First-principles data

Within r²SCAN+rVV10, the reaction HBr(g) → HBr(surface, split or whole) on clean adatom/rest-atom reconstructed Si(111)-(2×2) after uptake of 2.0 HBr/nm² (simulation cell with a 1.53 nm² cross-section parallel to the surface) (remark: this method missed its lab check on metals; a rebuilt layer, which a real surface needn't reach) is found to have a mean energy of reaction for building up this coverage from zero of -2.97 eV and a mean energy change of the reaction on going from 0.7 nm⁻² to this coverage of -2.88 eV.